Task: estimate the RPBE ΔSCF on r²SCAN+rVV10 geometries result for a Cl atom (bonded to Al and 2 Ru of the surface; one of 3 alike) of reacted Si2Cl6 (split into Cl3Si2 (on Ru) and 3 × Cl (on Al and Ru)) on clean RuAl(110) surface (θ = 1.00 nm⁻²) (remark: not checked against measurements; other products may be lower).
Answer: Cl 2p3/2 core-level shift (CLS) from Cl bound to Si in gas-phase Si2Cl6 after conversion to the vacuum scale by adding the adsorbate-free surface's work function -2.72 eV

Q: What does HSE06 on r²SCAN geometries give for an O atom (bonded to 3 Ga; 2.90 Å from the defect) at an O vacancy (charge +2; the missing O was bonded to 3 Ga; nearest metals Ga at 2.5 Å, Ga at 2.6 Å, Ga at 2.8 Å, Zn at 3.5 Å and Ga at 3.6 Å) in amorphous oxide with a metal composition of In:Ga:Zn = 1:2:1 (remark: such values missed their lab check; a learned potential made the glass; includes a lasting rearrangement of the glass)?
A: The C_Q(¹⁷O) is 5.44 MHz.

Task: estimate the HISS result for the AsGaIn≡As• defect near the interface of Al2O3 on As-ended In0.5Ga0.5As(001) (1.4 Å into the In0.5Ga0.5As from interface 2, the lower As-terminated (001) face of In0.5Ga0.5As against Al2O3, total charge 0, reaction: among the atoms of As• + H2O, a step that breaks O-H and forms As-H) (remark: one path at one site in one model; a more direct path may be much lower; not checked against measurements).
Answer: backward barrier 0.40 eV

Task: estimate the r²SCAN result for a Zn atom (bonded to 4 O at 1.95 to 2.00 Å) in amorphous In-Zn-O with In:Zn = 2:1 (defect-free, melt-quenched sample 2) (remark: such values missed their lab check; a learned potential made the glass).
Answer: ⁶⁷Zn quadrupole coupling constant (C_Q) -17.8 MHz and quadrupolar asymmetry 0.47

Task: estimate the r²SCAN+rVV10 result for the reaction [C2H5O]* + HfI4 → I* + [C2H5O]HfI3 at a full inhibitor layer of ethanol (bound by EtOH + OH* → C2H5O* + H2O; 5.9 per nm²), less one molecule per cell, on amorphous HfO2 with 6.7 OH per nm² (1.19 nm² cell) (remark: not checked against measurements; a lower path may exist; from a constrained structure, not a true saddle; one patch of a glass that a learned potential made; the top may be a constrained point on the way into the layer).
Answer: transition-state energy referenced to the reactants at infinite separation -0.01 eV

Q: What does r²SCAN give for V_O in a-In-Ga-Zn-O (In:Ga:Zn = 3:1:2) (N = 168 atoms, sample 3) (remark: a learned potential made the glass; not checked against measurements)?
A: The average energy across every O site after local relaxation only, relative to the most stable form found, +2 charge state is 1.46 eV and the SD of the energy distribution over all O sites, charge +2, each site only locally relaxed is 0.71 eV.

Task: estimate the RPBE on r²SCAN geometries result for Ir solute atom at an Ru lattice site near the I1 SF on (0001) of hexagonal Ru (P6_3/mmc) (remark: not checked against measurements).
Answer: ΔE_seg (site adjacent to the fault plane, nearest position, negative = segregation favored) -0.074 eV

Q: What does HSE give for a near-interface C dangling bond with three Si back-bonds at nitrided SiO2 on polar-face 4H-SiC (1.0 Å into the 4H-SiC from interface 2, the C face, (000-1), of 4H-SiC against nitrided SiO2) (remark: one site in one model)?
A: The total spin magnetization in charge state +1 is 0.00 Bohr magnetons, the distance from the C atom to its nearest bonded neighbor, Si, in the +1 charge state is 1.875 Å and the net atomic charge on the C atom from IAO population analysis, charge state +1 is -0.56 e.

Q: What does r²SCAN+rVV10 give for Cd/1H-WSe2 free-standing monolayer with one Se2 double vacancy, both Se atoms of a column removed (one Cd atom) (in its adsorbed configuration) (remark: this method missed its lab check)?
A: The distance from the sheet's mid-plane is 3.78 Å.

Task: estimate the r²SCAN result for a nearest-neighbor C_Al–C_Al pair in α-Al2O3 (charge -4, C1 symmetry, atom: one of the defect's two C, with 1 C and 2 O as neighbours).
Answer: largest principal self-force constant with all other atoms frozen 91.4 eV/Å², second-largest eigenvalue of the single-atom Hessian (all other atoms frozen) 39.9 eV/Å² and on-site force constant along the softest direction (all other atoms fixed) 12.2 eV/Å²

Task: estimate the r²SCAN+rVV10 result for Al,Si-codoped polar orthorhombic (Pca2_1) ZrO2 with Al on 12.5% and Si on 6.25% of the cation sites and compensating vacancies on 3.12% of the O sites (unstressed, disorder represented by a single Zr26Al4Si2O62 quasirandom cell) (remark: the polar phase is strongly distorted; the cell is held, and may deform if free; linear only in small fields).
Answer: mean static relative permittivity at constant strain 29.2, static relative permittivity εr along the long axis a at constant strain 20.9, constant-strain static dielectric constant, b-axis component 28.2 and εcc(0) at fixed strain, c being the polar axis 38.3

Task: estimate the r²SCAN on r²SCAN+rVV10 geometries result for a C atom (in C10H24MoN3; bonded to N and 3 C; one of 2 alike) of the adsorbed product of the step N-H* + Mo(NtBu)2(NMe2)2 → N-Mo(NtBu)2(NMe2)* + HNMe2 on β-Si3N4(0001) with 6.0 NH2 and 6.0 NH per nm² (coverage 0.67 per nm²) (remark: the product may have lower forms).
Answer: Bader atomic charge q(C) in the electronic ground state 0.45 e, final-state Bader charge of C, including the core-hole charge -0.66 e, Bader electrons gained by the adsorbate upon core-hole creation (overestimates the charge transfer) 0.14 and difference between the highest and lowest initial-state C 1s shifts of like atoms 0.16 eV

Q: What does LAK ΔSCF on r²SCAN geometries give for an O atom (neighbours Zn at 1.93 Å (which has 4 O), Zn at 2.01 Å (4 O), In at 2.17 Å (5 O), In at 2.43 Å (5 O)) in amorphous InGaZnO4 of low density (5.53 g/cm³) (defect-free, quenched sample 1) (remark: not checked against measurements; a learned potential made the glass)?
A: The O 1s XPS binding energy shift vs. the mean over O atoms in the defect-free film is 0.07 eV.

Q: What does HSE06 (relaxed in HSE06) give for Cl on O's site in amorphous Ga-Zn oxide (Ga:Zn = 2:1) (at an O site originally bonded to Ga at 1.84 Å, Ga at 1.86 Å, Ga at 1.87 Å, Fermi level at the conduction band minimum, against ½Cl2 and ½O2) (remark: a learned potential made the glass; not checked against measurements; one site in one model)?
A: The charged-state formation energy (q = +1) is 3.73 eV.

Q: What does ωB97M-V/SMD//B3LYP-D4 give for the breaking of the silicon-silicon bond in Si(OH)2F-SiH3 (a molecular model of silicon) by the F⁻ ion in water (1 M etchant, 3 more waters treated explicitly, associative channel, distinct from the lowest-lying path found) (remark: this method missed its lab check)?
A: The Δ‡G at 25 °C (greatest increase from the reactants or any preceding local minimum) is 51.9 kJ mol⁻¹.

Q: What does HSE06-D3(BJ)//r²SCAN+rVV10 give for the reaction O-H* + MoO2Cl2 → O-MoO2Cl* + HCl at a full inhibitor layer of trimethoxy(propyl)silane (bound by Si(nPr)(OMe)3 + H* → SiC5H13O2* + CH4O; 2.0 per nm²) on a-TiO2 with an OH site density of 4.1 sites/nm² (1.46 nm² of surface per supercell) (remark: not checked against measurements; one patch of a glass that a learned potential made)?
A: The ΔE, separated reactants → separated products is -0.56 eV.

Q: What does ωB97M-V//ωB97X-D3(BJ) give for gaseous InBr3(NHMe2) (name: tribromo(dimethylamine)indium)?
A: The In(5s) character of the attached electron's orbital at the anion's equilibrium geometry is 41 %, the Br(4p) character of the attached electron's orbital at the anion's equilibrium geometry is 39 %, the In(5p) character of the attached electron's orbital at the anion's equilibrium geometry is 13 %, the proportion of the additional electron's orbital in the relaxed negative ion not described by the free atoms' occupied shells is 4 % and the r_rms of the extra electron's orbital in the relaxed anion is 2.5 Å.

Q: What does rev-vdW-DF2 give for the bimolecular surface reaction of N(CH3)2 and NH3 adsorbates to HN(CH3)2 and NH2 adsorbates on the (110) face of molybdenum (remark: this method missed its lab check)?
A: The E_act vs. separately adsorbed reactants is 0.80 eV.

Task: estimate the LAK on r²SCAN geometries result for a Zn atom (bonded to 4 O; 3.68 Å from the defect) at an O vacancy holding two H (charge +2; as one H on metal and a hydroxyl; the missing O was bonded to 1 In and 3 Zn; nearest metals Zn at 1.9 Å, Zn at 2.2 Å, In at 2.3 Å, Zn at 2.8 Å and Zn at 3.1 Å) in amorphous In-Zn-O with In:Zn = 1:5 (remark: such values missed their lab check; a learned potential made the glass).
Answer: ⁶⁷Zn quadrupole coupling constant (C_Q) 18.3 MHz

Task: estimate the r²SCAN on r²SCAN+rVV10 geometries result for a Mo atom (in ClMoO2; bonded to 2 O and Cl, and to 2 O of the surface) of reacted MoO2Cl2 (split into ClMoO2 (on O and Y) and Cl (on Y)) on bare bixbyite Y2O3(111) (coverage 0.52 per nm²) (remark: other products may be lower; less sure, as electrons probably drifted into a level that the hole pulls down).
Answer: final-state Bader charge of Mo, including the core-hole charge 2.26 e and Bader electrons gained by the adsorbate upon core-hole creation (overestimates the charge transfer) 0.71

Q: What does binary-encounter-Bethe (BEB) theory on Hartree-Fock orbitals with an ωB97M-V threshold give for gaseous AlMe(hfac) (name: (hexafluoroacetylacetonato)(methyl)aluminium) (remark: not checked against measurements)?
A: The total electron-impact ionization cross section at 8 eV is 0.0607 Å², the total electron-impact ionization cross section at 10 eV is 0.265 Å², the total electron-impact ionization cross section at 12 eV is 0.471 Å², the total electron-impact ionization cross section at 15 eV is 1.11 Å², the total electron-impact ionization cross section at 20 eV is 3.55 Å² and the total electron-impact ionization cross section at 30 eV is 9.62 Å².

Task: estimate the ωB97M-V//ωB97X-D3(BJ) result for the gas-phase protolysis MoCl4 + HN(CH3)2 → Mo(N(CH3)2)Cl3 + HCl (remark: this method missed its lab check on transition metals' reaction enthalpies).
Answer: molar reaction enthalpy ΔrH at T = 298 K 7.5 kJ mol⁻¹, Gibbs free energy of reaction at 100 °C and 1 bar 10.0 kJ mol⁻¹, Gibbs free energy of reaction at 200 °C and 1 bar 10.8 kJ mol⁻¹, Gibbs free energy of reaction at 300 °C and 1 bar 11.5 kJ mol⁻¹ and Gibbs free energy of reaction at 400 °C and 1 bar 12.0 kJ mol⁻¹

Q: What does HSE06 on r²SCAN geometries give for an O atom (neighbours Ga at 1.84 Å (which has 4 O), Zn at 1.93 Å (4 O), In at 2.14 Å (5 O); H at 2.13 Å; 2.13 Å from the defect) at an O vacancy holding two H (charge +1; as two H on metals; the missing O was bonded to 2 In and 2 Zn; nearest metals Zn at 2.0 Å, In at 2.0 Å, Zn at 2.2 Å, In at 2.9 Å and Ga at 3.0 Å) in amorphous In-Ga-Zn oxide (In:Ga:Zn = 1:1:4) (remark: a learned potential made the glass; the structure isn't a minimum in HSE06; this form is never the stable one in HSE06)?
A: The ¹⁷O isotropic hyperfine coupling constant is -39.3 MHz, the smallest-magnitude ¹⁷O A-tensor principal component is -18.5 MHz, the principal value of A(¹⁷O) with the second-largest magnitude is -18.7 MHz and the principal value of A(¹⁷O) with the largest magnitude is -80.6 MHz.

Q: What does optB88-vdW//rev-vdW-DF2 give for the reaction CH2CN* → CHCN* + H* on W(110) (remark: not checked against measurements)?
A: The reaction energy with each species adsorbed separately is -0.16 eV.